Computed values

hexagonal HfZrAu2Ga2 (P-6m2, No. 187); r2SCAN; ε_2^inter(3 eV): 15; ε_2^inter(5 eV): 9.1
orthorhombic BaSrCu2As4 (Amm2, No. 38); r2SCAN; ε_2^inter(0.5 eV): 29; ε_2^inter(0.75 eV): 13; ε_2^inter(1 eV): 8.6; ε_2^inter(1.25 eV): 5.8; ε_2^inter(1.5 eV): 6.2; ε_2^inter(2 eV): 7.1
orthorhombic CuZn3 (Cmcm, No. 63); r2SCAN; ε_2^inter(0.5 eV): 26; ε_2^inter(0.75 eV): 19; ε_2^inter(1 eV): 5.7; ε_2^inter(1.25 eV): 4.8; ε_2^inter(1.5 eV): 5.9; ε_2^inter(2 eV): 17
HfPtGa2 (Cmcm); r2SCAN; ε_2^inter(3 eV): 17; ε_2^inter(5 eV): 12